1. MoO2Cl* → MoOCl* + O* on Mo(110) with 8.0 × 10¹⁴ O atoms/cm² present beforehand, 1.12 nm² cell: harmonic transition-state theory on optB88-vdW//rev-vdW-DF2 (remark: the same calculation in rev-vdW-DF2 missed its lab check on clean surfaces' barriers; the layer rearranges into a higher form than its reference, and a lower one may exist; the barrier may be too high, as the path starts above the reactants' lowest state; the saddle has no imaginary mode on a rigid slab) log10 of the forward rate constant in s⁻¹ (200 °C) 5.6, log10 of the forward rate constant in s⁻¹ (300 °C) 6.8, log10 of the forward rate constant in s⁻¹ (400 °C) 7.7
2. reaction Rh(EtCp)* → Rh(cyclo[C(CHCH3)CHCHCHCH])* + H* on Rh(111) precovered with 3.0 I per nm², 1.01 nm² cell: harmonic transition-state theory on rev-vdW-DF2 (remark: this method missed its lab check on clean surfaces' barriers) log10 of the forward rate constant in s⁻¹ (200 °C) 5.1, log10 of the forward rate constant in s⁻¹ (300 °C) 6.4, log10 of the forward rate constant in s⁻¹ (400 °C) 7.3, log10 of the backward rate constant in s⁻¹ (300 °C, per site at unit coverages) 4.4
3. *Mo(NH3)Br2 → *MoBr2 + *NH3 on β-Mo2N(001) (Mo/N-terminated): harmonic transition-state theory on r²SCAN+rVV10//rev-vdW-DF2 (remark: the same calculation in rev-vdW-DF2 missed its lab check on barriers) log10 of the forward rate constant in s⁻¹ (200 °C) 4.3, log10 of the forward rate constant in s⁻¹ (300 °C) 5.9, log10 of the forward rate constant in s⁻¹ (400 °C) 7.0
4. CHC(O)CHCO* + O* -> CC(O)CHCO* + OH* on Ru (10-11): harmonic transition-state theory on r²SCAN+rVV10//rev-vdW-DF2 (remark: the same calculation in rev-vdW-DF2 missed its lab check on barriers) log10 of the forward rate constant in s⁻¹ (200 °C, per site at unit coverages) -4.1, log10 of the forward rate constant in s⁻¹ (300 °C, per site at unit coverages) -1.1, log10 of the forward rate constant in s⁻¹ (400 °C, per site at unit coverages) 1.0, log10 of the backward rate constant in s⁻¹ (300 °C, per site at unit coverages) -0.6